Computed values

Within MACE-MPA-0 (machine-learned potential), rhombohedral CoCu4Pd2 (R3m, No. 160) is found to have a formation energy of 0.03 eV per atom. hexagonal GeNb3O6 (P6322, No. 182) (+0.8% biaxial strain in the (0001) plane) was studied in SevenNet-l3i5 (machine-learned potential), where its volume equals 14.0 Å³ per atom.